Computed values

Within r2SCAN+rVV10//rev-vdW-DF2, Si₂H₆* → SiH₃SiH₂* + H* on Ru(0001) already carrying 5.9 × 10¹⁴ Cl adatoms/cm² (lateral cell area: 1.02 nm²) (remark: the same calculation in rev-vdW-DF2 missed its lab check on clean surfaces' barriers) is found to have a transition-state energy relative to the gas-phase reactant of -3.10 eV.
Within rev-vdW-DF2, the surface reaction SiH₄* → SiH₃* + H* over NiSi(111) (Ni/Si termination) at a Me-amd coverage of 1.9 per nm² (1.54 nm² cell, Me-amd: N,N'-dimethylacetamidinate) (remark: this method missed its lab check on clean surfaces' barriers; the search may have missed a lower arrangement of the layer) is found to have a transition-state energy relative to the gas-phase reactant of 0.02 eV.
Within optB88-vdW//rev-vdW-DF2, the reaction Ru(chd)(CO)3* → Ru(chd)(CO)2* + CO* on Al-terminated RuAl(100) precovered with 22.3 Ru per nm² (1.61 nm² cell, chd: 1,3-cyclohexadiene) (remark: the same calculation in rev-vdW-DF2 missed its lab check on clean surfaces' barriers; the barrier may be too high, as the path starts above the reactants' lowest state; the search may have missed a lower arrangement of the layer) is found to have a transition-state energy relative to the gas-phase reactant of -4.72 eV.
Within r2SCAN+rVV10//rev-vdW-DF2, the reaction SiH3Cl* → SiH3* + Cl* on Si-terminated PtSi(011) (axes b < a < c) precovered with 17.7 Pt per nm² (1.58 nm² cell) (remark: the same calculation in rev-vdW-DF2 missed its lab check on clean surfaces' barriers; the path may rise further; only an estimate, as no saddle converged; further bonds break past the saddle; the top lies below the separated reactants or products) is found to have a transition-state energy relative to the gas-phase reactant of -0.75 eV.
Within RPBE//rev-vdW-DF2, the dissociation of adsorbed RhCl₃ into adsorbed RhCl₂ and Cl on Al/Rh-terminated RhAl(110) with 11.9 preadsorbed H atoms per nm² (lateral cell area: 1.01 nm²) (remark: any barrier to entering the layer is left out) is found to have a transition-state energy relative to the gas-phase reactant of -2.55 eV.
Within RPBE//rev-vdW-DF2, dissociation of adsorbed Ti(CH₃)Cl₃ into adsorbed TiCl₃ and CH₃ on the Si-terminated (111) surface of C54 TiSi₂ carrying 10.3 Cl atoms per nm² (lateral cell area: 1.36 nm²) (remark: the layer has a lower arrangement that the search missed; the surface itself rearranges; counts from the reactant's rearranged layer; may include a further rebuilding of the surface) is found to have a transition-state energy relative to the gas-phase reactant of 1.52 eV.
the reaction MoH2(EtCp)2* → MoH2(cyclo[C(CHCH3)CHCHCHCH])(EtCp)* + H* on Mo(110) precovered with 9.1 NH per nm² (1.75 nm² cell) was studied in r2SCAN+rVV10//rev-vdW-DF2 (remark: the same calculation in rev-vdW-DF2 missed its lab check on clean surfaces' barriers; the layer has a lower arrangement that the search missed; the layer rearranges into a higher form than its reference, and a lower one may exist), where its transition-state energy relative to the gas-phase reactant equals -2.29 eV and its transition-state destabilisation relative to the clean surface, both energies referenced to the gas (positive = less stable) equals 2.63 eV.
the elementary step *H₂O₂ → *OOH + *H on Rh(111) in the presence of 1.9 adsorbed MeCp per nm² (lateral cell area: 1.57 nm²) was studied in r2SCAN+rVV10//rev-vdW-DF2 (remark: the same calculation in rev-vdW-DF2 missed its lab check on clean surfaces' barriers; any barrier to entering the layer is left out; the slab's lower magnetic state isn't used), where its transition-state energy relative to the gas-phase reactant equals -0.34 eV.
the HCl* to Cl* + H* step over Si-terminated NbSi₂(101̄2) pre-covered by F at 13.7 per nm² (lateral cell area: 1.53 nm²) was studied in rev-vdW-DF2 (remark: this method missed its lab check on clean surfaces' barriers; the surface itself rearranges; the layer rearranges into a higher form than its reference, and a lower one may exist; may include a further rebuilding of the surface; any barrier to entering the layer is left out), where its transition-state energy relative to the gas-phase reactant equals 0.12 eV.
the reaction SiH2F2* → SiH2F* + F* on Co/Si-terminated CoSi2(110) was studied in optB88-vdW//rev-vdW-DF2 (remark: the same calculation in rev-vdW-DF2 missed its lab check; a lower path, on which other bonds change too, may exist; it probably has a faster way to split; a reactant or product has no intact minimum), where its transition-state energy relative to the gas-phase reactant equals 0.54 eV.
the reaction Ir(EtCp)(cod)* → Ir(cyclo[C(CHCH3)CHCHCHCH])(cod)* + H* on Ir(211) precovered with 7.7 O per nm² (1.82 nm² cell, cod: 1,5-cyclooctadiene) was studied in r2SCAN+rVV10//rev-vdW-DF2 (remark: the same calculation in rev-vdW-DF2 missed its lab check on clean surfaces' barriers; any barrier to entering the layer is left out), where its transition-state energy relative to the gas-phase reactant equals -1.39 eV.
Within rev-vdW-DF2, the reaction Rh(CH2CHCH2)(CO)2* → Rh(CH2CHCH2)(CO)* + CO* on Si-terminated MnP-type RhSi(011) (axes b < a < c) precovered with 7.6 CH3 per nm² (1.58 nm² cell) (remark: this method missed its lab check on clean surfaces' barriers; the barrier may be far too high, as the path may not begin at the reactant's lowest pose; the layer rearranges into a higher form than its reference, and a lower one may exist; the search may have missed a lower arrangement of the layer) is found to have a transition-state energy relative to the gas-phase reactant of 0.02 eV.
dissociation of adsorbed SiHCl₃ into SiCl₃* and H* on Ni-terminated δ-Ni₂Si(100) (lattice parameters b < a < c) bearing 5.7 Cl atoms per nm² (lateral cell area: 1.05 nm²) was studied in RPBE//rev-vdW-DF2, where its transition-state energy relative to the gas-phase reactant equals 0.70 eV and its transition-state destabilisation relative to the clean surface, both energies referenced to the gas (positive = less stable) equals 1.26 eV.
the reaction Al(hfac)Cl2* → AlCl2* + hfac* on Al/Cu-terminated θ-CuAl2(101) (hfac: hexafluoroacetylacetonate) was studied in rev-vdW-DF2 (remark: this method missed its lab check; DFT didn't follow the whole path), where its transition-state energy relative to the gas-phase reactant equals -0.70 eV.
the reaction CoCp(CO)2* → Co(cyclo[CCHCHCHCH])(CO)2* + H* on Co/Si-terminated CoSi(100) precovered with 6.4 Cl per nm² (lateral cell area: 1.56 nm²) was studied in r2SCAN+rVV10//rev-vdW-DF2 (remark: the same calculation in rev-vdW-DF2 missed its lab check on clean surfaces' barriers; the energy of spin polarization is rev-vdW-DF2's; any barrier to entering the layer is left out; the slab's lower magnetic state isn't used), where its transition-state energy relative to the gas-phase reactant equals -0.80 eV.
the elementary step cyclo[C(CH₃)(SiH₃)CHCHCHCH]* → cyclo[C(CH₃)(SiH₂)CHCHCHCH]* + H* on ZrSi₂(021) with Si termination (lattice setting c < a < b) was studied in RPBE//rev-vdW-DF2, where its transition-state energy relative to the gas-phase reactant equals 0.51 eV.
Within RPBE//rev-vdW-DF2, the Ta(CH₃)₃Cl₂* → Ta(CH₂)(CH₃)₂Cl₂* + H* step on Si-terminated TaSi₂(101̄2) at a N(CH₃)₂ precoverage of 3.9 nm⁻² (lateral cell area: 1.53 nm²) (remark: the surface itself rearranges; the layer rearranges into a higher form than its reference, and a lower one may exist; getting through the layer probably has a higher barrier) is found to have a transition-state energy relative to the gas-phase reactant of 4.64 eV.
Within RPBE//rev-vdW-DF2, the reaction SiHCl3* → SiCl3* + H* on Si-terminated tetragonal MoSi2(112) precovered with 3.6 (Cp) per nm² (lateral cell area: 1.65 nm²) (remark: the barrier may be too high, as the path starts above the reactants' lowest state; the layer rearranges into a higher form than its reference, and a lower one may exist; the search may have missed a lower arrangement of the layer; the barrier may be too low, as DFT didn't follow the whole path) is found to have a transition-state energy relative to the gas-phase reactant of 2.66 eV.
Within optB88-vdW//rev-vdW-DF2, *TiF₄ → *TiF₃ + *F on the Si/Ti-terminated Ti₅Si₃(0001) facet (remark: the same calculation in rev-vdW-DF2 missed its lab check; the saddle has no imaginary mode on a rigid slab; the program warned about an electronic state) is found to have a transition-state energy relative to the gas-phase reactant of -2.52 eV.
Within RPBE//rev-vdW-DF2, the reaction Ni(iPr-amd)2* → Ni(iPr-amd)* + iPr-amd* on Al/Ni-terminated NiAl(110) precovered with 1.8 CH3CH(CH2)CH3 per nm² (1.64 nm² cell, iPr-amd: N,N'-diisopropylacetamidinate) (remark: the barrier may be far too high, as the path may not begin at the reactant's lowest pose; the surface itself rearranges; the layer rearranges into a higher form than its reference, and a lower one may exist; any barrier to entering the layer is left out) is found to have a transition-state energy relative to the gas-phase reactant of 3.77 eV.